Simulation summary

Compound; Theory; Result
Mg-MOF-74 with Cd substituted at 1 of the six metal sites and F on the linker rings; PBE-D4; "magnitude of the PH₃ adsorption energy 79.7 kJ mol⁻¹; ρ 1.12 g/cm³; diameter of the largest included sphere (D_i) 11.4 Å; pore limiting diameter 10 Å"
Zn-MOF-74 with Zn at 2 of the six metal sites and H on the linker rings; PBE-D4; "magnitude of the PH₃ adsorption energy 66.3 kJ mol⁻¹; ρ 1.24 g/cm³; pore limiting diameter 11 Å"
Mg-MOF-74 with Mg at 1 of the six metal sites and N on the linker rings; r2SCAN-D4; "magnitude of the PH₃ adsorption energy 61.2 kJ mol⁻¹; ρ 0.951 g/cm³; diameter of the largest included sphere (D_i) 11.4 Å; pore limiting diameter 11 Å"
Cd-MOF-74 with Mg substituted at 2 of the six metal sites and N on the linker rings; r2SCAN-D4; "magnitude of the PH₃ adsorption energy 80.7 kJ mol⁻¹; magnitude of the CO₂ adsorption energy 55.9 kJ mol⁻¹; pore limiting diameter 10 Å"
Mg MOF-74 with Mn on 2 of six sites and Cl on its rings; PBE-D4; "magnitude of the PH₃ adsorption energy 74.6 kJ mol⁻¹; ρ 1.22 g/cm³; diameter of the largest included sphere (D_i) 9.97 Å; pore limiting diameter 8.5 Å"
Mg-MOF-74 with Ni substituted at 3 of the six metal sites and Cl on the linker rings; PBE-D4; "magnitude of the PH₃ adsorption energy 107 kJ mol⁻¹; magnitude of the CO₂ adsorption energy 49.0 kJ mol⁻¹; diameter of the largest included sphere (D_i) 9.76 Å; pore limiting diameter 8.2 Å"
Mg MOF-74 with Ni on 1 of six sites and Cl on its rings; PBE-D4; "magnitude of the PH₃ adsorption energy 107 kJ mol⁻¹; magnitude of the CO₂ adsorption energy 50.9 kJ mol⁻¹; ρ 1.21 g/cm³; pore limiting diameter 8.0 Å"
Mg-MOF-74 with Cd substituted at 3 of the six metal sites and F on the linker rings; the DFT code (rVV10); "magnitude of the PH₃ adsorption energy 83.9 kJ mol⁻¹; magnitude of the CO₂ adsorption energy 52.4 kJ mol⁻¹; pore limiting diameter 10 Å"